DFT results

[RPBE ΔSCF on r²SCAN+rVV10 geometries] bare (0001)-oriented cobalt surface, surface Co atom (bonded to 9 Co, and to C of the adsorbate; level with the adsorbate-free surface's top heavy atom; one of 3 alike) beside the adsorbed product of the step AlMe3 → AlMe2* + Me*, surface coverage 1.19 nm⁻² (remark: its lab check passed, but had no case like this; its calibration, in a metal, may not carry over; the product may have lower forms; about the mean of a spin-split line): Co 2p3/2 core-level binding energy relative to EF (calibrated against one experimental peak) = 778.14 eV
[r²SCAN] melt-quenched amorphous InGaZnO4 (quench rate 3 K/ps), O atom (bonded to 2 In, 1 Ga and 1 Zn; 3.07 Å from the defect) at an O vacancy with one H 2.1 Å away (charge -1; as H on metal; the missing O was bonded to 2 In, 1 Ga and 1 Zn; the metals nearest to the vacant site are In at 1.3 Å, In at 2.1 Å, Ga at 2.3 Å, Zn at 2.7 Å and Ga at 3.4 Å) (remark: not checked against measurements; a learned potential made the glass; metals trap two of the electrons, and in HSE06 such forms are almost never as stable as charge +1; without the cell's charged background, about 0.2 eV higher per unit of positive charge; with the core hole its sign may differ): O 1s XPS binding energy shift (initial-state approximation) referenced to the mean of all O sites in the defect-free film = -0.15 eV, O 1s BE shift (initial state only, same atom, defective minus pristine) = -0.12 eV
[ωB97M-V without VV10//ωB97X-D3(BJ)] gaseous Mn(OH)(Me-amd), name: (N,N'-dimethylacetamidinato)(hydroxo)manganese: total dipole moment = 3.80 D
[DD-PBE0 on HSE06 geometries] 4H-SiC, silicon-site mercury, 4H polytype, charge -1, spin 1/2, on the hexagonal site of Si, about C1 symmetry, nucleus: Hg with 4 C at 2.15 to 2.22 Å, part of the defect, 2.22 Å from the atom with the most spin: N↑ − N↓ in the atom's Voronoi cell = 0.110 electrons